Computed values

| Formula | Space group | Method | Mean atomic volume [Å³ per atom] |
|---|---|---|---|
| selenium disulphide | R-3m, #166 | rev-vdW-DF2 | 21.4 |